Simulation summary

Formula, Case, Method, Remark, Bader charge of N (ground state) [e], "Bader charge of N (with the core hole, counting its charge) [e]", Adsorbate's gain of Bader electrons with the core hole (which overstates the charge transfer), Range of the initial-state N 1s shifts over the like atoms (highest less lowest) [eV]
p(2×2) asymmetric-dimer reconstruction of clean Si(100), "N atom (bonded to 2 C and Si, and to Si of the surface; one of 2 alike) of intact adsorbed SiH2(NMe2)2, surface concentration Γ = 0.85 nm⁻²", r²SCAN on r²SCAN+rVV10 geometries, "partly dissociated, with a bond stretched by over 18%", -1.55, -1.36, 0.39, 0.20